Calculated properties

[LAK on r2SCAN geometries] In-Ga-Zn oxide (amorphous, 5:1:3 metal atomic ratio), In atom (bonded to 5 O and 2 H; to 5 O without the defect; 2.26 Å from the defect) at an O vacancy holding two H (charge 0; as two H on metals; the missing O was bonded to 3 In and 1 Ga; nearest metals Ga at 1.9 Å, In at 2.3 Å, In at 2.3 Å, In at 2.4 Å and In at 3.5 Å) (remark: such values missed their lab check, which had only other elements; a learned potential made the glass): ¹¹⁵In C_Q = -288 MHz
[HSE06 on r2SCAN geometries] In-Ga-Zn oxide (amorphous, 4:2:3 metal atomic ratio), In atom (bonded to 6 O at 2.09 to 2.42 Å), quenched structure 3, no defects (remark: such values missed their lab check, which had only other elements; a learned potential made the glass): ¹¹⁵In C_Q = 101 MHz